TiGaSi (Cmcm) was studied in r²SCAN (remark: without LO-TO splitting), where its ω$_{max}$(Γ) equals 402 cm^-1. Within HSE, CsSnCl2Br (Cm) is found to have a ΔH$_f$ of -1.4 eV atom⁻¹.